DFT results

| Crystal | Symmetry | Case | Theory | Remark | Cell volume per atom [Å3/atom] |
|---|---|---|---|---|---|
| AlZn₂NO₂ | Cmc2₁, No. 36 | - | PBEsol+D3(BJ) | - | 11.1 |
| intermetallic MoFeGa | Imm2, No. 44 | spin spiral with a rotation angle of 120° | DFT (r2SCAN) | doubtful: it relaxed to a cell whose proportions differ from the given one's by over 8% | 13.7 |
| WCl₃Br | C2/m, No. 12 | under 1 GPa pressure | vdW-DF-C09 | - | 22.2 |
| intermetallic ZnGa₃ | P4/mmm, No. 123 | uniaxial [110] strain of +1.5% | MACE-MPA-0 (machine-learned potential) | doubtful: it relaxed to a cell whose proportions differ from the given one's by over 8% | 18.0 |